{"compound": "MnV₅O₁₂", "space_group": "C2/m", "method": "PBEsol+U", "electronic permittivity": 13.63, "lowest optical vibration at Γ [cm⁻¹]": -289, "highest vibration at Γ, with the longitudinal shift [cm⁻¹]": 954, "largest principal refractive index": 4.68}
{"compound": "Sr₂Hf₃O₈", "space_group": "C2/m", "method": "r2SCAN0", "electronic permittivity": 3.25, "lowest optical vibration at Γ [cm⁻¹]": 93, "highest vibration at Γ, with the longitudinal shift [cm⁻¹]": 682}
{"compound": "ZnAlON", "space_group": "P4₁2₁2", "method": "r2SCANh", "electronic permittivity": 4.52, "lowest optical vibration at Γ [cm⁻¹]": 104, "highest vibration at Γ, with the longitudinal shift [cm⁻¹]": 791}
{"compound": "Ca₂Zr₇O₁₆", "space_group": "P1", "method": "r²SCAN", "electronic permittivity": 4.56, "lowest optical vibration at Γ [cm⁻¹]": 109, "highest vibration at Γ, with the longitudinal shift [cm⁻¹]": 779, "mean frequency of the polar vibrations [cm⁻¹]": 247}
{"compound": "Ba₂WO₅", "space_group": "P4mm", "method": "r²SCAN", "electronic permittivity": 3.62, "lowest optical vibration at Γ [cm⁻¹]": 57, "highest vibration at Γ, with the longitudinal shift [cm⁻¹]": 858, "mean frequency of the polar vibrations [cm⁻¹]": 125}
{"compound": "Bi₂O₂(TeO₃)", "space_group": "Aem2", "method": "r²SCAN", "electronic permittivity": 5.15}
{"compound": "defect chalcopyrite HgAl₂Te₄", "method": "HSEsol", "electronic permittivity": 8.01, "lowest optical vibration at Γ [cm⁻¹]": 45, "highest vibration at Γ, with the longitudinal shift [cm⁻¹]": 344}
{"compound": "BaSrGaNbO6", "space_group": "F-43m", "method": "PBE0", "electronic permittivity": 4.28, "lowest optical vibration at Γ [cm⁻¹]": 80, "highest vibration at Γ, with the longitudinal shift [cm⁻¹]": 827}